First-principles data

Task: estimate the PBEsol result for the (10-10) intermetallic NbMn2 surface (P63/mmc, No. 194) (4.1 Å thick film).
Answer: net magnetic moment 0.30 μB per atom

Task: estimate the HSE06 result for a neutral vacant Si site (VSi) (5-fold site) in europium rhodium silicide EuRhSi3 (I4mm, No. 107) (25 atoms per supercell, pure elements as reference) (remark: doubtful: it includes the strain energy of another functional's geometry).
Answer: formation energy 1.84 eV